Computed values

Calculations on a Si dangling bond with three C neighbors and an added H atom near the 4H-SiC(1-100)/SiO$_2$ interface (0.4 Å into the 4H-SiC from interface 2) with r2SCAN (remark: one site in one model; a lower structure may be missing; the same calculation in HSE06 missed its lab check) yield a binding energy (positive if bound) relative to interstitial H 2.9 Å into the 4H-SiC (Fermi level at the VBM of 4H-SiC) of 0.27 eV, a binding energy (positive if bound) relative to interstitial H 2.9 Å into the 4H-SiC (Fermi level at mid-gap of 4H-SiC) of 2.87 eV and a binding energy (positive if bound) relative to interstitial H 2.9 Å into the 4H-SiC (Fermi level at the CBM of 4H-SiC) of 2.53 eV.